Relaxed structures from a DFT study of Li on Ga's site next to Mn on Ga's site in GaN (P63mc)

They can include metastable forms and reference structures, such as a clean host or a free molecule. Learned potentials proposed many of the starting structures, and made any amorphous part.

A periodic cell (Ga148LiMnN150, net moment 2 μB), relaxed in DD-r2SCAN (18.4% exact exchange):
300
Lattice="15.8551 0 0 -7.9275 13.7309 0 0 0 15.4707" pbc="T T T"
Li -0.001 1.732 0.007
Ga 3.148 1.8 0.004
Ga 6.344 1.828 0.004
Ga 9.51 1.828 0.004
Ga 12.706 1.8 0.004
Ga 4.763 4.574 0.004
Ga 7.927 4.577 0.001
Ga 11.091 4.574 0.004
Ga -3.182 7.329 0.006
Ga -0.001 7.328 0.008
Ga 3.18 7.329 0.006
Ga 6.344 7.324 0.003
Ga 9.509 7.324 0.003
Ga -4.759 10.069 0.002
Ga -1.588 10.072 0.001
Ga 1.587 10.072 0.001
Ga 4.758 10.069 0.002
Ga 7.927 10.077 0.001
Ga -0.001 12.816 0
N 3.178 1.829 1.948
N 6.344 1.831 1.948
N 9.51 1.831 1.948
N 12.676 1.829 1.948
N -1.575 4.573 1.912
N 1.574 4.573 1.912
N 4.753 4.576 1.944
N 7.927 4.576 1.945
N 11.1 4.576 1.944
N -3.17 7.32 1.946
N -0.001 7.323 1.944
N 3.169 7.32 1.946
N 6.341 7.32 1.946
N 9.513 7.32 1.946
N -4.755 10.064 1.947
N -1.586 10.067 1.945
N 1.585 10.067 1.945
N 4.754 10.064 1.947
N 7.927 10.065 1.946
N -6.34 12.808 1.947
N -3.171 12.814 1.944
N -0.001 12.814 1.945
N 3.169 12.814 1.944
N 6.339 12.808 1.947
N -0.001 1.836 2.006
Ga 1.554 0.929 2.551
Ga 4.752 0.914 2.577
Ga 7.927 0.914 2.579
Ga 11.102 0.914 2.577
Ga 14.299 0.929 2.551
Ga -0.001 3.617 2.565
Ga 3.164 3.65 2.568
Ga 12.689 3.65 2.567
Ga 6.34 3.659 2.579
Ga 9.513 3.659 2.579
Ga -1.583 6.4 2.571
Ga 1.582 6.4 2.571
Ga 4.756 6.405 2.579
Ga 7.927 6.406 2.579
Ga 11.098 6.405 2.579
Ga -3.172 9.154 2.58
Ga -0.001 9.156 2.579
Ga 3.171 9.154 2.58
Ga 6.342 9.155 2.578
Ga 9.512 9.155 2.578
Ga -4.763 11.903 2.574
Ga -1.588 11.901 2.576
Ga 1.587 11.901 2.576
Ga 4.762 11.903 2.574
Ga 7.927 11.906 2.572
N 1.596 0.909 4.528
N 4.759 0.915 4.525
N 7.927 0.915 4.525
N 11.095 0.915 4.525
N 14.258 0.909 4.528
N -0.001 3.677 4.53
N 3.168 3.663 4.517
N 6.341 3.662 4.525
N 9.513 3.662 4.525
N 12.686 3.663 4.517
N -1.587 6.407 4.516
N 1.586 6.407 4.516
N 4.756 6.407 4.525
N 7.927 6.407 4.524
N 11.098 6.407 4.525
N -3.171 9.152 4.525
N -0.001 9.152 4.524
N 3.169 9.152 4.525
N 6.341 9.152 4.524
N 9.513 9.152 4.524
N -4.755 11.896 4.524
N -1.585 11.899 4.523
N 1.584 11.899 4.523
N 4.753 11.896 4.524
N 7.927 11.898 4.524
Ga -0.001 1.825 5.12
Ga 3.167 1.826 5.149
Ga 12.687 1.826 5.149
Ga -0.001 7.321 5.15
Ga -6.342 12.818 5.149
Ga 6.34 12.818 5.149
Ga 6.341 1.829 5.155
Ga 9.513 1.829 5.155
Ga -1.585 4.576 5.151
Ga 1.584 4.576 5.151
Ga 4.753 4.575 5.152
Ga 7.927 4.576 5.156
Ga 11.101 4.575 5.152
Ga -3.171 7.322 5.153
Ga 3.17 7.322 5.153
Ga 6.342 7.323 5.155
Ga 9.512 7.323 5.155
Ga -4.758 10.07 5.154
Ga -1.587 10.07 5.155
Ga 1.585 10.07 5.155
Ga 4.756 10.07 5.154
Ga 7.927 10.071 5.152
Ga -3.173 12.815 5.153
Ga -0.001 12.815 5.155
Ga 3.172 12.815 5.153
N -0.001 1.83 7.088
N 3.171 1.834 7.104
N 6.342 1.832 7.102
N 9.512 1.832 7.102
N 12.683 1.834 7.104
N -1.59 4.581 7.102
N 1.589 4.581 7.102
N 4.755 4.577 7.102
N 7.927 4.577 7.103
N 11.099 4.577 7.102
N -3.17 7.323 7.102
N -0.001 7.323 7.102
N 3.169 7.323 7.102
N 6.341 7.323 7.102
N 9.513 7.323 7.102
N -4.757 10.068 7.102
N -1.586 10.07 7.102
N 1.585 10.07 7.102
N 4.756 10.068 7.102
N 7.927 10.067 7.1
N -6.342 12.815 7.103
N -3.171 12.815 7.1
N -0.001 12.815 7.101
N 3.17 12.815 7.1
N 6.341 12.815 7.103
Ga 1.581 0.916 7.722
Ga 4.756 0.914 7.73
Ga 7.927 0.915 7.733
Ga 11.097 0.914 7.73
Ga 14.272 0.916 7.722
Ga -0.001 3.656 7.699
Ga 3.172 3.661 7.729
Ga 6.342 3.661 7.732
Ga 9.512 3.661 7.732
Ga 12.682 3.661 7.729
Ga -1.587 6.41 7.729
Ga 1.585 6.41 7.729
Ga 4.757 6.408 7.731
Ga 7.927 6.408 7.733
Ga 11.097 6.408 7.731
Ga -3.173 9.156 7.733
Ga -0.001 9.157 7.731
Ga 3.171 9.156 7.733
Ga 6.342 9.155 7.733
Ga 9.511 9.155 7.733
Ga -4.758 11.901 7.732
Ga -1.587 11.902 7.733
Ga 1.585 11.902 7.733
Ga 4.757 11.901 7.732
Ga 7.927 11.899 7.729
N 1.577 0.923 9.683
N 4.755 0.916 9.676
N 7.927 0.917 9.679
N 11.099 0.916 9.676
N 14.277 0.923 9.683
N -0.001 3.663 9.655
N 3.163 3.666 9.688
N 6.338 3.663 9.68
N 9.515 3.663 9.68
N 12.691 3.666 9.688
N -1.584 6.406 9.688
N 1.582 6.406 9.688
N 4.755 6.408 9.679
N 7.927 6.408 9.68
N 11.099 6.408 9.679
N -3.171 9.153 9.681
N -0.001 9.156 9.679
N 3.17 9.153 9.681
N 6.342 9.154 9.679
N 9.512 9.154 9.679
N -4.759 11.903 9.678
N -1.587 11.902 9.68
N 1.586 11.902 9.68
N 4.757 11.903 9.678
N 7.927 11.9 9.673
Ga -0.001 1.843 10.29
Ga 3.172 1.826 10.31
Ga 6.341 1.83 10.312
Ga 9.513 1.83 10.312
Ga 12.682 1.826 10.31
Ga -1.574 4.573 10.272
Ga 1.573 4.573 10.272
Ga 4.756 4.579 10.31
Ga 7.927 4.578 10.311
Ga 11.098 4.579 10.31
Ga -3.175 7.325 10.31
Ga -0.001 7.333 10.31
Ga 3.174 7.325 10.31
Ga 6.342 7.326 10.312
Ga 9.511 7.326 10.312
Ga -4.76 10.073 10.312
Ga -1.588 10.074 10.312
Ga 1.586 10.074 10.312
Ga 4.758 10.073 10.312
Ga 7.927 10.072 10.313
Ga -6.347 12.816 10.311
Ga -3.174 12.817 10.314
Ga -0.001 12.817 10.314
Ga 3.173 12.817 10.314
Ga 6.346 12.816 10.311
N 3.172 1.832 12.244
N 12.682 1.832 12.244
N -6.354 12.83 12.246
N 6.353 12.83 12.246
N 6.34 1.833 12.255
N 9.513 1.833 12.255
N -0.001 1.941 12.296
N -1.496 4.54 12.277
N 1.494 4.54 12.277
N 4.734 4.577 12.257
N 7.927 4.578 12.257
N 11.12 4.577 12.257
N -3.162 7.309 12.257
N -0.001 7.33 12.257
N 3.161 7.309 12.257
N 6.338 7.321 12.258
N 9.516 7.321 12.258
N -4.759 10.069 12.256
N -1.588 10.07 12.257
N 1.587 10.07 12.257
N 4.757 10.069 12.256
N 7.927 10.071 12.257
N -3.176 12.817 12.258
N -0.001 12.816 12.258
N 3.175 12.817 12.257
Ga 4.759 0.913 12.902
Ga 7.927 0.917 12.895
Ga 11.095 0.913 12.902
Ga 3.183 3.628 12.906
Ga 12.671 3.628 12.906
Mn -0.001 3.664 12.898
Ga 6.34 3.659 12.893
Ga 9.514 3.659 12.893
Ga -1.573 6.436 12.91
Ga 1.571 6.436 12.91
Ga 4.757 6.408 12.898
Ga 7.927 6.409 12.894
Ga 11.097 6.408 12.898
Ga -3.174 9.158 12.894
Ga -0.001 9.171 12.896
Ga 3.172 9.158 12.894
Ga 6.344 9.156 12.896
Ga 9.51 9.156 12.896
Ga -4.766 11.906 12.902
Ga -1.59 11.905 12.895
Ga 1.588 11.905 12.895
Ga 4.764 11.906 12.902
Ga 7.927 11.906 12.902
Ga 1.618 0.908 12.959
Ga 14.236 0.907 12.959
N -0.001 3.804 14.597
N 1.658 0.876 14.82
N 4.776 0.919 14.838
N 7.927 0.916 14.836
N 11.078 0.919 14.838
N 14.195 0.876 14.82
N 3.178 3.657 14.83
N 6.343 3.663 14.834
N 9.511 3.663 14.834
N 12.676 3.657 14.83
N -1.591 6.416 14.836
N 1.59 6.416 14.836
N 4.757 6.405 14.838
N 7.927 6.406 14.836
N 11.097 6.405 14.838
N -3.17 9.149 14.835
N 3.169 9.149 14.835
N 6.342 9.149 14.837
N 9.512 9.149 14.837
N -0.001 9.152 14.837
N -4.752 11.881 14.837
N -1.585 11.898 14.837
N 1.584 11.898 14.837
N 4.75 11.881 14.837
N 7.927 11.894 14.836
Ga -1.623 4.584 15.454
Ga 1.622 4.584 15.454
Ga -6.346 12.842 15.467
Ga -3.179 12.817 15.467
Ga 3.178 12.817 15.467
Ga 6.345 12.842 15.467

A periodic cell (Ga148LiMnN150, charge -1, net moment 3 μB), relaxed in DD-r2SCAN (18.4% exact exchange):
300
Lattice="15.8551 0 0 -7.9275 13.7309 0 0 0 15.4707" pbc="T T T"
Ga 6.342 1.833 -0.001
Ga 4.752 4.578 0.001
Ga 7.918 4.582 0.002
Ga 3.159 7.317 0
Ga 6.337 7.324 0.001
Ga 9.512 7.331 0.002
Ga -4.756 10.073 0.003
Ga 1.584 10.066 0.001
Ga 4.755 10.066 0.001
Ga 7.926 10.069 0.002
Ga -6.339 12.814 0.003
Ga -3.171 12.816 -0.001
Ga 0.001 12.815 -0.001
Ga 3.17 12.806 0.002
Ga 6.348 12.811 0.002
N 0.005 1.824 1.947
N 3.173 1.83 1.944
N 6.344 1.832 1.945
N 9.513 1.831 1.942
N 12.682 1.836 1.915
N 1.59 4.577 1.946
N 4.759 4.577 1.948
N 7.927 4.579 1.947
N 11.102 4.574 1.915
N -3.175 7.332 1.947
N 0.001 7.328 1.946
N 3.171 7.324 1.946
N 6.341 7.324 1.947
N 9.511 7.324 1.947
N -4.759 10.072 1.949
N -1.585 10.072 1.944
N 1.587 10.072 1.948
N 4.756 10.069 1.947
N 7.926 10.069 1.948
N -6.341 12.813 1.949
N -3.17 12.817 1.946
N 0.001 12.817 1.945
N 3.171 12.815 1.947
N 6.341 12.814 1.947
N -1.593 4.573 2.006
Ga -0.032 3.679 2.547
Ga -1.587 6.372 2.547
Ga 1.582 0.92 2.574
Ga 4.755 0.917 2.575
Ga 7.929 0.917 2.576
Ga 11.105 0.922 2.566
Ga 14.273 0.926 2.564
Ga 3.162 3.665 2.572
Ga 6.341 3.663 2.579
Ga 9.522 3.665 2.566
Ga 12.716 3.68 2.555
Ga 1.575 6.402 2.569
Ga 4.752 6.407 2.577
Ga 7.927 6.409 2.578
Ga 11.109 6.406 2.564
Ga -3.169 9.149 2.574
Ga -0.002 9.145 2.572
Ga 3.168 9.151 2.577
Ga 6.341 9.154 2.579
Ga 9.515 9.154 2.578
Ga -4.756 11.901 2.579
Ga -1.585 11.898 2.575
Ga 1.586 11.9 2.579
Ga 4.757 11.9 2.578
Ga 7.928 11.902 2.578
N 1.588 0.913 4.524
N 4.758 0.916 4.523
N 7.929 0.917 4.523
N 11.099 0.914 4.516
N 14.266 0.916 4.516
N 0.008 3.655 4.527
N 3.174 3.661 4.523
N 6.343 3.662 4.525
N 9.512 3.663 4.516
N 12.669 3.653 4.526
N -1.587 6.419 4.527
N 1.585 6.408 4.523
N 4.756 6.408 4.524
N 7.926 6.408 4.524
N 11.097 6.405 4.516
N -3.173 9.158 4.524
N 0.001 9.158 4.523
N 3.171 9.154 4.524
N 6.341 9.154 4.525
N 9.512 9.154 4.525
N -4.756 11.901 4.525
N -1.585 11.902 4.523
N 1.586 11.901 4.525
N 4.756 11.899 4.524
N 7.927 11.9 4.525
Ga 0 1.836 5.147
Ga -1.586 4.577 5.122
Ga 1.581 4.574 5.148
Ga -3.167 7.321 5.147
Ga -0.006 7.321 5.148
Ga 3.17 1.832 5.152
Ga 6.342 1.831 5.155
Ga 9.516 1.833 5.151
Ga 12.683 1.834 5.152
Ga 4.754 4.577 5.154
Ga 7.929 4.576 5.153
Ga 11.1 4.575 5.152
Ga 3.166 7.321 5.152
Ga 6.34 7.323 5.156
Ga 9.516 7.321 5.151
Ga -4.756 10.07 5.154
Ga -1.585 10.069 5.152
Ga 1.584 10.068 5.154
Ga 4.755 10.069 5.156
Ga 7.927 10.069 5.156
Ga -6.342 12.817 5.154
Ga -3.17 12.816 5.155
Ga 0 12.816 5.155
Ga 3.171 12.818 5.153
Ga 6.341 12.819 5.151
N -0.001 1.827 7.1
N 3.172 1.83 7.099
N 6.343 1.831 7.102
N 9.515 1.832 7.101
N 12.683 1.827 7.102
N -1.59 4.575 7.09
N 1.585 4.576 7.1
N 4.756 4.577 7.101
N 7.928 4.576 7.101
N 11.094 4.578 7.102
N -3.175 7.324 7.1
N -0.002 7.324 7.1
N 3.17 7.323 7.099
N 6.341 7.323 7.102
N 9.511 7.324 7.099
N -4.758 10.071 7.1
N -1.586 10.071 7.099
N 1.585 10.07 7.101
N 4.755 10.069 7.102
N 7.926 10.069 7.101
N -6.342 12.815 7.1
N -3.17 12.816 7.102
N 0 12.817 7.102
N 3.17 12.817 7.101
N 6.341 12.814 7.099
Ga 1.585 0.916 7.731
Ga 4.756 0.916 7.735
Ga 7.929 0.917 7.735
Ga 11.1 0.916 7.736
Ga 14.27 0.915 7.732
Ga -0.006 3.663 7.724
Ga 3.168 3.662 7.733
Ga 6.341 3.663 7.734
Ga 9.514 3.663 7.736
Ga 12.683 3.662 7.723
Ga -1.588 6.403 7.724
Ga 1.583 6.407 7.73
Ga 4.754 6.408 7.734
Ga 7.927 6.408 7.733
Ga 11.098 6.409 7.732
Ga -3.171 9.154 7.731
Ga -0.002 9.152 7.733
Ga 3.169 9.152 7.734
Ga 6.341 9.154 7.735
Ga 9.513 9.155 7.732
Ga -4.756 11.901 7.734
Ga -1.586 11.9 7.735
Ga 1.585 11.899 7.734
Ga 4.756 11.9 7.733
Ga 7.928 11.901 7.732
N 1.587 0.915 9.675
N 4.757 0.917 9.68
N 7.93 0.917 9.681
N 11.1 0.915 9.686
N 14.269 0.912 9.678
N -0.01 3.662 9.677
N 3.168 3.661 9.677
N 6.341 3.663 9.68
N 9.514 3.664 9.686
N 12.675 3.657 9.677
N -1.591 6.4 9.677
N 1.583 6.407 9.672
N 4.754 6.407 9.679
N 7.925 6.409 9.679
N 11.095 6.41 9.678
N -3.171 9.157 9.675
N -0.003 9.152 9.677
N 3.169 9.152 9.679
N 6.341 9.154 9.68
N 9.513 9.156 9.677
N -4.755 11.901 9.679
N -1.585 11.901 9.68
N 1.585 11.899 9.68
N 4.756 11.898 9.679
N 7.928 11.9 9.677
Ga 0.002 1.829 10.313
Ga 3.169 1.832 10.316
Ga 6.342 1.832 10.315
Ga 9.515 1.832 10.318
Ga 12.689 1.827 10.315
Ga -1.596 4.571 10.302
Ga 1.579 4.577 10.312
Ga 4.751 4.576 10.315
Ga 7.925 4.579 10.315
Ga 11.098 4.584 10.315
Ga -3.172 7.326 10.313
Ga -0.004 7.318 10.312
Ga 3.165 7.32 10.315
Ga 6.338 7.322 10.314
Ga 9.51 7.326 10.314
Ga -4.755 10.07 10.314
Ga -1.586 10.068 10.316
Ga 1.582 10.066 10.314
Ga 4.753 10.067 10.314
Ga 7.927 10.07 10.313
Ga -6.341 12.817 10.314
Ga -3.171 12.816 10.315
Ga 0.001 12.816 10.315
Ga 3.171 12.813 10.315
Ga 6.343 12.812 10.314
N 0.005 1.818 12.244
N 1.573 4.577 12.245
N -3.18 7.335 12.244
N -0.007 7.313 12.245
N 3.172 1.832 12.258
N 6.345 1.833 12.259
N 9.522 1.836 12.261
N 12.713 1.816 12.272
N -1.627 4.553 12.276
N 4.752 4.577 12.257
N 7.927 4.58 12.259
N 11.1 4.61 12.272
N 3.165 7.32 12.257
N 6.337 7.322 12.258
N 9.502 7.335 12.256
N -4.758 10.073 12.256
N -1.584 10.07 12.258
N 1.583 10.066 12.257
N 4.753 10.066 12.258
N 7.924 10.068 12.256
N -6.34 12.813 12.256
N -3.169 12.817 12.259
N 0.003 12.818 12.259
N 3.173 12.814 12.259
N 6.346 12.801 12.256
Ga 1.587 0.915 12.901
Ga 4.756 0.918 12.895
Ga 7.931 0.918 12.895
Ga 11.103 0.913 12.901
Ga 14.295 0.899 12.896
Ga 0.008 3.639 12.946
Ga 3.158 3.665 12.901
Ga 6.337 3.664 12.895
Ga 9.513 3.667 12.901
Mn 12.699 3.671 12.912
Ga -1.601 6.427 12.946
Ga 1.573 6.401 12.899
Ga 4.749 6.407 12.895
Ga 7.925 6.412 12.895
Ga 11.097 6.439 12.896
Ga -0.004 9.142 12.901
Ga 3.166 9.149 12.895
Ga -3.171 9.156 12.901
Ga 6.339 9.153 12.893
Ga 9.512 9.161 12.894
Ga -4.755 11.901 12.895
Ga -1.584 11.899 12.895
Ga 1.585 11.895 12.895
Ga 4.759 11.896 12.895
Ga 7.933 11.896 12.894
N 12.538 3.578 14.658
N 1.596 0.894 14.839
N 4.76 0.916 14.838
N 7.93 0.917 14.837
N 11.092 0.896 14.838
N 14.283 0.899 14.833
N 0.068 3.613 14.813
N 3.187 3.665 14.838
N 6.341 3.664 14.837
N 9.493 3.666 14.838
N 1.587 6.409 14.836
N 4.757 6.41 14.838
N 7.924 6.413 14.838
N 11.091 6.428 14.833
N -1.594 6.492 14.813
N -3.185 9.174 14.839
N 0.011 9.167 14.838
N 3.173 9.153 14.838
N 6.341 9.154 14.837
N 9.509 9.16 14.838
N -4.756 11.901 14.838
N -1.584 11.903 14.838
N 1.586 11.899 14.837
N 4.759 11.896 14.838
N 7.93 11.895 14.838
Ga 12.7 1.806 15.442
Ga 11.085 4.604 15.442
Ga 3.165 1.836 15.466
Ga 9.517 1.834 15.468
Ga 0.009 1.861 15.467
Li -1.528 4.611 15.465
Ga 1.551 4.562 15.462
Ga -3.141 7.316 15.467
Ga -0.03 7.302 15.462
Ga -1.585 10.062 15.466

A periodic cell (Ga148LiMnN150, charge -2, net moment 4 μB), relaxed in DD-r2SCAN (18.4% exact exchange):
300
Lattice="15.8551 0 0 -7.9275 13.7309 0 0 0 15.4707" pbc="T T T"
Ga 0.002 1.827 0
Ga 3.175 1.824 0
Ga 9.513 1.83 0
Ga 12.685 1.83 0.002
Ga -1.587 4.579 0.001
Ga 1.591 4.564 0.003
Ga 4.757 4.574 -0.001
Ga 11.099 4.577 0
Ga 0.011 7.311 0
Ga 6.345 7.324 -0.001
Ga 1.602 10.065 0
Ga 4.771 10.071 0.003
Ga 7.935 10.069 0
Ga 3.168 12.816 0.001
Ga 6.346 12.815 0
N 0.001 1.828 1.947
N 3.171 1.83 1.948
N 6.343 1.832 1.942
N 9.517 1.833 1.948
N 12.687 1.829 1.948
N -1.584 4.57 1.949
N 4.758 4.576 1.947
N 7.928 4.576 1.945
N 11.098 4.572 1.948
N -3.172 7.314 1.942
N 3.175 7.321 1.948
N 6.343 7.322 1.947
N 9.513 7.321 1.942
N -4.757 10.067 1.938
N 7.928 10.069 1.948
N -6.341 12.815 1.943
N -3.17 12.817 1.938
N 0.007 12.82 1.942
N 3.177 12.817 1.949
N 6.345 12.816 1.947
N 1.589 4.569 1.951
N 0.007 7.308 1.95
N -1.572 10.061 2.01
N 1.602 10.07 1.95
N 4.765 10.07 1.951
Ga -3.134 9.169 2.54
Ga -0.021 9.166 2.549
Ga -1.58 11.86 2.54
Ga 1.589 0.911 2.575
Ga 4.761 0.902 2.566
Ga 7.927 0.906 2.568
Ga 11.098 0.914 2.577
Ga 14.271 0.914 2.578
Ga 0.001 3.661 2.578
Ga 3.173 3.657 2.579
Ga 6.343 3.657 2.574
Ga 9.514 3.661 2.577
Ga 12.685 3.662 2.577
Ga -1.587 6.414 2.568
Ga 1.585 6.407 2.576
Ga 4.756 6.407 2.577
Ga 7.932 6.409 2.574
Ga 11.107 6.413 2.568
Ga 3.171 9.155 2.576
Ga 6.347 9.154 2.579
Ga 9.526 9.156 2.566
Ga -4.743 11.892 2.56
Ga 1.579 11.898 2.568
Ga 4.758 11.9 2.578
Ga 7.933 11.899 2.575
N 1.585 0.915 4.523
N 4.756 0.919 4.518
N 7.929 0.92 4.519
N 11.1 0.916 4.525
N 14.27 0.915 4.525
N 0.001 3.659 4.526
N 3.172 3.661 4.526
N 6.342 3.663 4.522
N 9.512 3.662 4.524
N 12.684 3.66 4.525
N -1.584 6.404 4.521
N 1.59 6.403 4.526
N 4.757 6.407 4.525
N 7.926 6.407 4.522
N 11.095 6.403 4.519
N -3.181 9.146 4.522
N 0.016 9.144 4.527
N 3.178 9.152 4.526
N 6.343 9.153 4.526
N 9.509 9.152 4.518
N -4.758 11.901 4.514
N -1.584 11.912 4.522
N 1.589 11.901 4.521
N 4.758 11.9 4.526
N 7.927 11.9 4.523
Ga 6.342 1.828 5.149
Ga -3.172 7.326 5.144
Ga 9.515 7.324 5.149
Ga -4.752 10.066 5.14
Ga -1.583 10.068 5.115
Ga -6.337 12.813 5.15
Ga -3.166 12.813 5.14
Ga -0.003 12.814 5.144
Ga 0.001 1.83 5.157
Ga 3.173 1.829 5.153
Ga 9.511 1.83 5.153
Ga 12.684 1.831 5.157
Ga -1.585 4.58 5.154
Ga 1.586 4.577 5.158
Ga 4.757 4.577 5.157
Ga 7.927 4.577 5.155
Ga 11.098 4.578 5.153
Ga 0.001 7.326 5.15
Ga 3.17 7.324 5.158
Ga 6.342 7.323 5.157
Ga 1.583 10.066 5.15
Ga 4.756 10.068 5.158
Ga 7.93 10.068 5.153
Ga 3.168 12.813 5.154
Ga 6.343 12.814 5.157
N -0.001 1.831 7.103
N 3.168 1.833 7.099
N 6.341 1.834 7.096
N 9.513 1.833 7.099
N 12.683 1.831 7.102
N -1.587 4.575 7.1
N 1.584 4.578 7.104
N 4.755 4.579 7.103
N 7.925 4.578 7.101
N 11.096 4.576 7.099
N -3.174 7.317 7.091
N -0.001 7.321 7.099
N 3.168 7.324 7.105
N 6.339 7.323 7.103
N 9.51 7.323 7.096
N -4.764 10.072 7.089
N -1.586 10.069 7.08
N 1.587 10.071 7.099
N 4.754 10.07 7.104
N 7.924 10.07 7.099
N -6.346 12.817 7.096
N -3.177 12.82 7.089
N 0.004 12.821 7.091
N 3.172 12.817 7.1
N 6.341 12.816 7.103
Ga 1.585 0.915 7.734
Ga 4.755 0.914 7.73
Ga 7.926 0.915 7.731
Ga 11.096 0.915 7.735
Ga 14.268 0.916 7.737
Ga -0.002 3.664 7.738
Ga 3.168 3.663 7.737
Ga 6.34 3.661 7.736
Ga 9.512 3.662 7.735
Ga 12.683 3.663 7.735
Ga -1.587 6.41 7.733
Ga 1.579 6.412 7.742
Ga 4.752 6.41 7.74
Ga 7.927 6.409 7.736
Ga 11.098 6.409 7.731
Ga -3.172 9.155 7.711
Ga -0.005 9.156 7.729
Ga 3.164 9.157 7.742
Ga 6.339 9.155 7.737
Ga 9.513 9.155 7.73
Ga -4.756 11.9 7.725
Ga -1.587 11.9 7.711
Ga 1.582 11.9 7.733
Ga 4.753 11.901 7.738
Ga 7.928 11.9 7.734
N -3.185 9.149 9.647
N -1.589 11.914 9.647
N 1.583 0.917 9.678
N 4.753 0.922 9.671
N 7.925 0.922 9.672
N 11.096 0.918 9.678
N 14.268 0.916 9.681
N -0.003 3.663 9.681
N 3.167 3.665 9.68
N 6.338 3.665 9.68
N 9.51 3.663 9.679
N 12.681 3.662 9.678
N -1.59 6.407 9.672
N 1.578 6.412 9.684
N 4.75 6.411 9.684
N 7.923 6.409 9.68
N 11.091 6.406 9.672
N -0.007 9.157 9.671
N 3.163 9.158 9.684
N 6.337 9.155 9.68
N 9.505 9.153 9.671
N -4.761 11.902 9.665
N 1.584 11.904 9.672
N 4.754 11.902 9.681
N 7.925 11.901 9.678
Ga -0.001 1.833 10.317
Ga 3.17 1.832 10.316
Ga 6.339 1.83 10.316
Ga 9.508 1.831 10.316
Ga 12.681 1.832 10.316
Ga -1.589 4.583 10.319
Ga 1.581 4.583 10.321
Ga 4.752 4.579 10.318
Ga 7.925 4.578 10.316
Ga 11.096 4.581 10.316
Ga -3.174 7.328 10.309
Ga -0.013 7.333 10.336
Ga 3.16 7.329 10.325
Ga 6.337 7.325 10.318
Ga 9.512 7.326 10.316
Ga -4.757 10.069 10.307
Ga -1.606 10.081 10.291
Ga 1.57 10.075 10.336
Ga 4.748 10.07 10.321
Ga 7.926 10.069 10.316
Ga -6.34 12.814 10.314
Ga -3.171 12.815 10.307
Ga -0.006 12.815 10.309
Ga 3.164 12.816 10.319
Ga 6.34 12.815 10.317
N -3.178 7.314 12.239
N -4.777 10.075 12.236
N -1.648 10.105 12.187
N -3.186 12.83 12.236
N 0.004 12.826 12.239
N -0.001 1.83 12.259
N 3.168 1.834 12.256
N 6.339 1.834 12.257
N 9.511 1.835 12.257
N 12.683 1.831 12.258
N -1.595 4.562 12.259
N 1.586 4.573 12.261
N 4.754 4.58 12.261
N 7.924 4.579 12.259
N 11.094 4.576 12.257
N -0.024 7.28 12.265
N 3.162 7.328 12.266
N 6.338 7.324 12.261
N 9.509 7.324 12.257
N 1.611 10.111 12.265
N 4.76 10.071 12.261
N 7.923 10.07 12.256
N -6.347 12.818 12.255
N 3.179 12.831 12.259
N 6.342 12.816 12.259
Ga 1.587 0.914 12.893
Ga 4.754 0.908 12.898
Ga 7.924 0.908 12.898
Ga 11.097 0.92 12.895
Ga 14.269 0.916 12.893
Ga -0.003 3.664 12.895
Ga 3.168 3.661 12.896
Ga 6.339 3.66 12.895
Ga 9.511 3.662 12.895
Ga 12.679 3.66 12.895
Ga -1.599 6.404 12.899
Ga 1.565 6.416 12.905
Ga 4.747 6.413 12.897
Ga 7.927 6.41 12.895
Ga 11.103 6.414 12.898
Ga -3.176 9.16 12.913
Ga 3.154 9.167 12.905
Ga 6.341 9.157 12.896
Ga 9.518 9.159 12.898
Ga -4.75 11.896 12.888
Ga -1.593 11.901 12.913
Ga 1.582 11.913 12.899
Ga 4.753 11.901 12.895
Ga 7.929 11.899 12.893
Mn -0.066 9.191 12.966
N 1.583 0.914 14.837
N 4.746 0.927 14.837
N 7.943 0.93 14.838
N 11.104 0.919 14.84
N 14.27 0.915 14.838
N -0.001 3.654 14.84
N 3.175 3.654 14.84
N 6.343 3.662 14.839
N 9.514 3.661 14.839
N 12.683 3.655 14.84
N -1.585 6.393 14.841
N 1.606 6.372 14.845
N 4.761 6.405 14.841
N 7.928 6.406 14.839
N 11.093 6.387 14.838
N -3.239 9.107 14.793
N 0.169 9.056 14.794
N 3.212 9.154 14.845
N 6.35 9.154 14.84
N 9.497 9.156 14.837
N -4.759 11.901 14.828
N 1.598 11.907 14.841
N 4.763 11.904 14.84
N 7.927 11.902 14.837
N -1.579 11.982 14.793
Ga -4.714 10.052 15.449
Li -1.598 10.076 15.445
Ga -3.135 12.787 15.449
Ga 6.343 1.818 15.461
Ga 7.929 4.576 15.468
Ga 3.168 7.325 15.467
Ga 9.525 7.328 15.461
Ga -3.165 7.36 15.454
Ga -6.329 12.807 15.465
Ga -0.029 12.791 15.454
